Within DFT (PBEsol), monoclinic CrK3Mo2O6 in C2/m, no. 12 (remark: not the ground state) is found to have a N(E) within ~0.4 eV of EF of 0.225 states/eV per atom, a spin polarization near the Fermi level of 6.63 % and a maximum site-projected spin moment of 2.373 Bohr magnetons.